DFT results

Formula; Symmetry; System; Functional; Remark; Result
sapphire (alumina); -; calcium replacing aluminum (Ca_Al), charge +2, spin 3/2, about C3 symmetry, nucleus: O with 4 Al at 1.88 to 2.13 Å and 1 O at 2.14 Å, with the most spin, mean of 3 alike; PBEsol on HSE06 geometries; the ground state is unsure; "a_iso(¹⁷O) -11.3 MHz; A_dip(¹⁷O) (A∥ = A_iso + 2A_dip) -19.9 MHz; oxygen-17 quadrupole coupling constant (QCC) -5.86 MHz; spin-up minus spin-down electron count in the atom's Voronoi cell 0.373 electrons"
HfO2; Pca21; Al on Hf's site next to F on O's site, charge +1, spin 1/2, on the O site with 3 Hf at a mean 2.10 Å, about C1 symmetry, nucleus: O with 3 Hf at 2.01 to 2.21 Å, 2.78 Å from the atom with the most spin; DD-PBE0 on HSE06 geometries; "a lower, rearranged state exists; the electron may be partly the host's own"; "a_iso(¹⁷O) -6.13 MHz; A_dip(¹⁷O) (A∥ = A_iso + 2A_dip) -5.66 MHz; oxygen-17 quadrupole coupling constant (QCC) 1.72 MHz; spin-up minus spin-down electron count in the atom's Voronoi cell 0.032 electrons"
disilicon dinitride oxide; Cmc2_1; complex formed by fluorine replacing oxygen and antisite oxygen on the nitrogen sublattice (F_O–O_N), charge +1, spin 1/2, about C1 symmetry, nucleus: O with 2 Si at 1.60 to 1.64 Å, 3.51 Å from the atom with the most spin; HSE06; this charge is never the stable one; "a_iso(¹⁷O) -2.78 MHz; A_dip(¹⁷O) (A∥ = A_iso + 2A_dip) -1.63 MHz; oxygen-17 quadrupole coupling constant (QCC) -5.63 MHz; electric field gradient asymmetry parameter 0.10; spin-up minus spin-down electron count in the atom's Voronoi cell 0.019 electrons; integrated p spin density inside the atomic PAW sphere 0.006 electrons"
quartz (silica); P3_221; complex formed by hafnium replacing silicon and interstitial oxygen (Hf_Si–O_i), charge +2, spin 1, about C1 symmetry, nucleus: O with 1 O at 1.22 Å and 1 Si at 1.90 Å, 1.22 Å from the atom with the most spin; DD-PBE0 on HSE06 geometries; -; "a_iso(¹⁷O) -56.0 MHz; A_dip(¹⁷O) (A∥ = A_iso + 2A_dip) 34.0 MHz; oxygen-17 quadrupole coupling constant (QCC) -10.5 MHz; spin-up minus spin-down electron count in the atom's Voronoi cell 0.700 electrons"